| Crystal | Space group | System | Theory | Result |
|---|---|---|---|---|
| ScIn4GaN6 | P3, trigonal | neutral Ga-on-In antisite (GaIn) (site 1 of 2), supercell size: 36 atoms | GAM | calculated maximum bandgap in the neighbourhood of the Fermi energy 1.161 eV; calculated ε(lowest unoccupied) − ε(highest occupied) 1.161 eV |
| NaIrS2 | P-3m1, trigonal | neutral missing Na atom (VNa), supercell size: 36 atoms | HSE06 | calculated maximum bandgap in the neighbourhood of the Fermi energy 2.184 eV; calculated ε(lowest unoccupied) − ε(highest occupied) 0.000 eV |
| Cs2AuBi | Cmcm | - | HSE06 | calculated maximum bandgap in the neighbourhood of the Fermi energy 1.344 eV; calculated ε(lowest unoccupied) − ε(highest occupied) 1.344 eV |
| MgZn5O6 | Pm | neutral Zn vacancy (site 2 of 5), 24-atom cell | HSEsol | calculated maximum bandgap in the neighbourhood of the Fermi energy 1.774 eV; calculated ε(lowest unoccupied) − ε(highest occupied) 0.193 eV; total spin moment per cell 2 μ_B; largest local spin magnetic moment μ_spin 0.537 μ_B |